Calculated properties

Task: estimate the r²SCAN+SOC result for an Au-for-Ag substitution (AuAg) (14-fold site) in LaAg8Cu4 (C2/m) (1 in 16).
Answer: density of states within about 0.4 eV of the Fermi level 0.341 states/eV per atom

Task: estimate the HISS+SOC result for the (010) surface of Rb2AgNbS4 (Fddd) (13.5 Å film).
Answer: electron affinity 2.75 eV

Task: estimate the r²SCANh result for TiS2 (I41/amd).
Answer: calculated widest gap near the Fermi level 0.266 eV and calculated gap between filled and empty levels 0.266 eV
In experiments on TiS2 (P-3m1), the band gap is 0.2 eV (approximate, degenerate semiconductor).

Q: What does PBEsol give for La2Co3RhPt6 (C2/m) (remark: not the ground state)?
A: The bulk modulus is 173 GPa.

Q: What does PBEsol+SOC give for a (001)-oriented surface of Co4Ni (Immm) (6.1 Å film)?
A: The density of states within about 0.2 eV of the Fermi level is 1.141 states/eV per atom, the largest spin moment on one atom is 1.803 μB and the largest orbital moment on one atom, in size is 0.106 μB.

Q: What does PET-OMat-S (machine-learned potential) give for Sc3Au2CuZn3 (P-62m) (remark: doubtful: it relaxed to a cell whose proportions differ from the given one's by over 8%; without LO-TO splitting)?
A: The highest zone-center phonon frequency is 224 cm-1.

Task: estimate the PBEsol result for WCo2Al (P4/mmm).
Answer: elastic Debye temperature 515.9 K

Task: estimate the r2SCAN result for Cl substituting for Se in a sheet of Mo2SSeTe2 (1 in 6).
Answer: lattice constant a 3.401 Å, lattice constant b 5.867 Å, height between the outermost atoms 3.803 Å, mean distance from the doped site to its 3 nearest neighbours 2.478 Å and change in area per atom 0.449 %

Task: estimate the HSE06 result for a neutral vacancy on the Cu sublattice (VCu) (site 4 of 4) in ScCu8Sn3 (P3m1) (36-atom cell).
Answer: density of states within about 0.4 eV of the Fermi level 0.290 states/eV per atom

Task: estimate the LDA result for the (100) surface of CaFeIrP2 (I-4m2) (3.9 Å film).
Answer: calculated band gap 0.00 eV

Q: What does HISS give for Pd5Ag2 (C2/c)?
A: The density of states within about 0.4 eV of the Fermi level is 0.674 states/eV per atom.

Task: estimate the HSE12s result for ordered Sr0.7Ca0.3 (P-1).
Answer: calculated band gap 0.00 eV

Q: What does r2SCAN give for Cd substituting for Ag (site 1 of 3) in Pt3Ag5 (R-3m) (1 in 20)?
A: The lattice constant a is 5.660 Å, the lattice constant c is 14.14 Å, the mean distance from the doped site to its 12 nearest neighbours is 2.855 Å and the change in volume per atom is 0.314 %.

Task: estimate the r2SCAN result for a (110)-oriented surface of Mg3Zn2Sn (P4/mmm) (11.7 Å film).
Answer: mean distance to the nearest neighbour 2.876 Å, distance between the film's outermost nuclei 9.670 Å and shortest distance between two atoms 2.792 Å

Q: What does r2SCAN give for Cd5HgS3TeSe2 (Cm)?
A: The formation energy is -0.63 eV/atom.

Q: What does PBEsol give for Zr8C4N (R-3m)?
A: The volume is 15.4 Å³/atom.

Task: estimate the TM result for a (101)-oriented surface of FePt5 (P4/mmm) (8.0 Å film).
Answer: net magnetic moment 0.65 μB/atom

Q: What does revPBE0 give for K2AcBiTe4 (P2/m)?
A: The volume is 40.5 Å³/atom.

Q: What does PBEsol give for Hf2PtAu (P21/m) (remark: without LO-TO splitting)?
A: The highest zone-center phonon frequency is 160 cm-1.

Task: estimate the r2SCAN result for Cr3B2 (P4/mbm) (remark: doubtful: it includes the strain energy of another functional's geometry).
Answer: formation energy -0.27 eV/atom

Q: What does r²SCAN+SOC give for V8Au (I4/mmm)?
A: The density of states within about 0.2 eV of the Fermi level is 0.958 states/eV per atom.

Task: estimate the r2SCAN result for Zr6Co4AgAu (I4/mmm).
Answer: volume 17.2 Å³/atom

Q: What does r2SCAN give for a neutral vacancy on the Rh sublattice (VRh) in RhCo6Pt (P4/mmm) (32-atom cell)?
A: The density of states within about 0.4 eV of the Fermi level is 0.805 states/eV per atom, the spin polarisation near the Fermi level is -67.05 %, the net spin moment of the cell is 51.76 μB and the largest spin moment on one atom is 2.101 μB.

Task: estimate the r2SCAN result for Cu2HfAs2 (P-3m1).
Answer: lattice constant a 3.923 Å and lattice constant c 6.350 Å